Formula & Space group & Theory & Enthalpy of formation [eV per atom] \\
\hline
orthorhombic Zr3CoZn & Pmc2_1, no. 26 & r2SCAN & -0.22 \\
monoclinic Cu2Be2GeO5 & P2/c, no. 13 & r2SCAN & -1.79 \\
CuAlSn2 & I4/mmm & r2SCAN & 0.09 \\
trigonal Ru4C & P-3m1, no. 164 & r2SCAN & 0.13 \\